Simulation summary

At the HISS level, interstitial H in amorphous In-Si oxide (In:Si = 5:1) (155-atom sample no. 3) (remark: a learned potential made the glass; not checked against measurements) shows a position of the (+1/-1) defect level below the bottom of the conduction band (energetically most favourable site for each charge, hydride centres only at -1) of -0.52 eV and an energy of the conduction band minimum relative to the (+1/-1) transition level, between each charge state's most favourable site of -0.20 eV.

According to HSE06, an interstitial hydrogen atom (H_i) in rhombohedral BaTiO3 (remark: a lower state may be missing; the host's gap is unsure; not checked against measurements) has a donor level (0/+) below E_c of 0.65 eV.